First-principles data

| crystal | symmetry | method | elastic stiffness coefficient c44 [GPa] | Hill-averaged Poisson ratio | polycrystalline P-wave velocity [km/s] | vt (polycrystal) [km/s] | Debye temperature derived from elastic moduli [K] |
|---|---|---|---|---|---|---|---|
| rhombohedral GaInSe3 | R32 | MACE-MPA-0 (machine-learned potential) | 4.17 | 0.446 | 3.421 | 1.070 | 125.3 |